Ca$_{6}$Zn$_{5}$Ga [Cmmm, orthorhombic] by PET-OMat-S (machine-learned potential) → E$_{f}$ -0.29 eV per atom
Ca$_{2}$Cu$_{3}$Zn [P6$_{3}$/mmc, hexagonal] by DFT-PBEsol → E$_{f}$ -0.13 eV per atom
Pt2In3Ga [Pn-3m] by PET-OMat-S (machine-learned potential) → E$_{f}$ -0.47 eV per atom
Sc2Pd3Au4 [C2/m] by DFT (LDA) (remark: doubtful: it includes the strain energy of another functional's geometry) → E$_{f}$ -0.69 eV per atom
monoclinic ordered Y$_2$Te$_{0.5}$S$_{0.5}$Se$_2$ [Cm] by DFT-PBEsol → E$_{f}$ -1.87 eV per atom
Bi2In3SbTe9 [Cm] by DFT (LDA) (remark: doubtful: it includes the strain energy of another functional's geometry) → E$_{f}$ -0.21 eV per atom
Nb$_{5}$Pd$_{4}$Au [P4/mmm, tetragonal] by DFT (r2SCAN) → E$_{f}$ -0.27 eV per atom
Fe$_{2}$IrRh$_{6}$ [C2/m, monoclinic] by r²SCAN+rVV10 (remark: doubtful: it includes the strain energy of another functional's geometry) → E$_{f}$ -0.04 eV per atom
TiW$_{2}$Mn [F$\bar{4}$3m, cubic] by DFT-PBEsol → E$_{f}$ -0.11 eV per atom
As1 Ba4 Br5 [Immm, #71] by MACE-MPA-0+D3(BJ) (machine-learned potential) → E$_{f}$ -2.17 eV per atom
Cu$_{4}$Ge$_{2}$Te$_{3}$Se$_{3}$ [P1, triclinic] by AM05 (remark: doubtful: it includes the strain energy of another functional's geometry) → E$_{f}$ -0.10 eV per atom
VB3 [R-3m] by DFT (r2SCAN) → E$_{f}$ -0.53 eV per atom
Sc$_{6}$CuAuAl$_{4}$ [I4/mmm, tetragonal] by DFT (r2SCAN) → E$_{f}$ -0.52 eV per atom
LaY5P6 [C2/m] by BEEF-vdW (remark: doubtful: it includes the strain energy of another functional's geometry) → E$_{f}$ -1.64 eV per atom
InGa3As4 [Amm2] by DFT (r2SCAN) → E$_{f}$ -0.34 eV per atom
Ag2 Be1 Se4 Si1 [I4̄, #82] by DFT-PBEsol → E$_{f}$ -0.37 eV per atom
CaHfBr$_{6}$ [Pmma, orthorhombic] by SevenNet-0+D3(BJ) (machine-learned potential) → E$_{f}$ -1.81 eV per atom
TaPt$_{2}$ [Cmcm, orthorhombic] by OFR2 (remark: doubtful: it includes the strain energy of another functional's geometry) → E$_{f}$ -0.77 eV per atom
BeAg2SnSe4 [I-42m] by DFT (r2SCAN) → E$_{f}$ -0.41 eV per atom
Cs$_{2}$TaBr$_{6}$ [P$\bar{3}$m1, trigonal] by DFT-PBEsol → E$_{f}$ -1.48 eV per atom
Cd$_{2}$ZnS$_{2}$Se [Cmc2$_{1}$, orthorhombic] by DFT (r2SCAN) → E$_{f}$ -0.84 eV per atom
WIr$_{3}$ [Pm$\bar{3}$m, cubic] by SOGGA → E$_{f}$ -0.29 eV per atom
Cu$_{2}$CdHg$_{3}$Ga$_{2}$Se$_{8}$ [C2, monoclinic] by PET-OMat-S (machine-learned potential) → E$_{f}$ -0.37 eV per atom
MgScTiS$_{4}$ [Imma, orthorhombic] by DFT-PBEsol → E$_{f}$ -1.60 eV per atom
LaH2Cl [R-3m], sheet, 1 layer by PET-OMat-S+D3(BJ) (machine-learned potential) → E$_{f}$ -1.35 eV per atom
W$_{2}$S$_{3}$Te [Cm, monoclinic] by r²SCAN+D3(BJ)-ATM+SOC (remark: doubtful: it includes the strain energy of another functional's geometry) → E$_{f}$ -0.72 eV per atom
LaSc5Zn4 [P4/mmm] by PET-OMAD-S (machine-learned potential) → E$_{f}$ -0.30 eV per atom
Ni$_{7}$Zn$_{3}$ [C2/m, monoclinic] by SevenNet-0 (machine-learned potential) → E$_{f}$ -0.14 eV per atom
RaI3Br [P1] by DFT-PBEsol → E$_{f}$ -1.36 eV per atom
wolframite-type gallium orthoniobate by TM (remark: doubtful: it includes the strain energy of another functional's geometry) → E$_{f}$ -2.42 eV per atom
Ir3Se2Te4 [C2/m] by MS1 (remark: doubtful: it includes the strain energy of another functional's geometry) → E$_{f}$ -0.31 eV per atom
Sc$_{2}$Hf$_{3}$ZrZn$_{6}$ [I4mm, tetragonal] by DFT (r2SCAN) → E$_{f}$ -0.30 eV per atom